Calculated properties

Calculations on Hg2Ge2PAs3 (#7) with DFT (PBEsol) yield an energy relative to the C2 ordering with 50% unlike pairs of 1.490 meV atom⁻¹.